DFT results

trigonal Li2SnF6 (P-31m, No. 162) by hybrid DFT (HSE06) → calculated direct band gap 7.385 eV
SnZnSi2O6 (C2/c), +2.25% biaxial strain in the (100) plane by rSCAN → calculated direct band gap 3.615 eV